DFT results

MGGAC gives TaRhCo in P63/mmc (-1.5% biaxial strain in the (0001) plane) an electronic density of states near the Fermi level (within about 0.2 eV) of 0.885 states/eV per atom.
HSE06+D3(BJ) predicts that Sc2B in P-3m1, trigonal has a calculated E_gap of 0.00 eV.
DFT-HSE06 gives Hf3Sc3Ru4Ga2 in I4/mmm, tetragonal an electronic density of states near the Fermi level (within about 0.4 eV) of 0.197 states/eV per atom, a G_VRH of 92.98 GPa, a Young's modulus E in the Hill approximation of 231.4 GPa, a Γ-point frequency of the computational cell's topmost phonon branch of 301.4 cm⁻¹, an E_mix (ref. Sc3Ru2Ga and Hf3Ru2Ga, both P4/mmm) of -83.52 meV/atom and a Poisson's ratio νH in the Hill approximation of 0.245.
DFT-r2SCAN gives Al2Te3 in Imm2, orthorhombic (remark: without LO-TO splitting) a maximum zone-center phonon frequency (no LO-TO splitting) of 354 cm⁻¹.
HISS gives Au2InSnSb2 in R3m, rhombohedral (remark: doubtful: it relaxed to a cell whose proportions differ from the given one's by over 8%) an electronic density of states near the Fermi level (within about 0.2 eV) of 0.301 states/eV per atom.
RS-DDH gives RuAsTe in P2_1/c, monoclinic a calculated E_gap of 1.34 eV.
DFT-r2SCAN predicts that SrAg5 in F-43m, cubic (under 0.5 GPa pressure) has a wavenumber of the lowest-lying optical phonon at the Brillouin zone centre (negative if imaginary) of 49.97 cm⁻¹.
PET-OMat-S (machine-learned potential) predicts that ZrTiGe in P4/nmm, tetragonal has a wavenumber of the lowest-lying optical phonon at the Brillouin zone centre (negative if imaginary) of 116.0 cm⁻¹.
DFT-PBEsol gives TiWAu in P-3m1, trigonal an electronic density of states near the Fermi level (within about 0.2 eV) of 0.870 states/eV per atom, a G_VRH of 68.86 GPa, a Young's modulus E in the Hill approximation of 185.7 GPa, an elastic stiffness constant C11 of 361.9 GPa, an elastic stiffness constant C12 of 176.2 GPa and an elastic stiffness constant C13 of 115.0 GPa.
GFN1-xTB (tight binding) predicts that GaAl2P3 in Imm2, orthorhombic (uniaxial [100] strain of +2%) has a ΔE vs. the undeformed cell of 2.601 meV/atom and an axial stress under uniaxial loading (tensile positive) of 1.915 GPa.
SevenNet-l3i5 (machine-learned potential) gives NbFeIrNi in P2/m, monoclinic a Γ-point frequency of the computational cell's topmost phonon branch of 238.0 cm⁻¹.
DFT-PBEsol gives AgCuCdSiSe4 in I-4, tetragonal an atomic volume of 23.3 A^3/atom.
DFT-r2SCAN predicts that Hf2ZrVN4 in Pmmm, orthorhombic (using the Hf2ZrTiN4 cell parameters) has an electronic density of states near the Fermi level (within about 0.2 eV) of 0.281 states/eV per atom, a spin polarisation in the vicinity of the Fermi level of -1.03 % and a max. atomic spin moment ms of 1.948 μB.
DFT-PBEsol predicts that CsZnSbBrCl5 in P1 has a mean high-frequency relative permittivity of 3.311 and a zero-frequency electronic refractive index (directional average) of 1.820.
HSE06+D3(BJ) gives VTaCSe2 in P3m1 (+1.5% biaxial strain in the (11-20) plane, other dimensions held) an electronic density of states near the Fermi level (within about 0.2 eV) of 0.167 states/eV per atom, a ΔE vs. the undeformed cell of 4.694 meV/atom and an average in-plane stress (σxx + σyy)/2 (tensile > 0) of 3.173 GPa.
BEEF-vdW gives Ni6GeSi2 in P-6 a formation energy from the elements of -0.46 eV atom⁻¹.
MACE-MPA-0 (machine-learned potential) gives LaNiRuGe2 in I-4m2 (remark: without LO-TO splitting) a maximum zone-center phonon frequency (no LO-TO splitting) of 225 cm⁻¹.
DFT-PBEsol predicts that Ta5Re in P4/mmm, tetragonal (remark: without LO-TO splitting) has a maximum zone-center phonon frequency (no LO-TO splitting) of 191 cm⁻¹.
rev-vdW-DF2 predicts that TlTeS in P1 has a bulk modulus of 19 GPa.
DFT-HSE06 gives HfTa3CN3 in Pm-3m, cubic a bulk modulus of 341 GPa.
mBEEF predicts that LaLuCu2O4 in P-3m1, trigonal has a formation energy from the elements of -2.53 eV atom⁻¹.
DFT-HSE06 gives Na2CdSiSeTe3 in Cm, monoclinic a calculated E_gap of 1.31 eV.
rev-vdW-DF2 predicts that Hf2TiSe3Te3 in P3m1, trigonal (under 1 GPa pressure) has a calculated E_gap of 0.00 eV.
Experimentally, unstrained LuVO4 (zircon type, I41/amd) has a = 7.024, c = 6.232 Å and a density of 6.23 g/cm³. DFT-r2SCAN gives zircon LuVO4 (uniaxial [110] strain of +1%) a lattice constant a of 7.027 angstrom, a cell parameter along the c axis of 6.210 angstrom, a mass density of 6.282 g cm⁻³, a mean nearest-neighbor separation of 1.796 angstrom, a d_min(O–first shell) of 1.706 angstrom and a distance from O to its farthest first-shell neighbor of 1.706 angstrom.